With r2SCAN+D4, we obtain for As2SeS2 in P21/c a shear modulus μ of 14 GPa and a Young's modulus (Y) of 34 GPa. Calculations on SrGe(BO3)2 in R-3 with r2SCAN meta-GGA yield a shear modulus μ of 62 GPa and a Young's modulus (Y) of 161 GPa. With r2SCAN+rVV10, we obtain for AgCuGa2O4 in P-6m2 a shear modulus μ of 53 GPa and a Young's modulus (Y) of 145 GPa. With r2SCAN meta-GGA, we obtain for InZn3AgS5 in C2221 a shear modulus μ of 25 GPa and a Young's modulus (Y) of 68 GPa.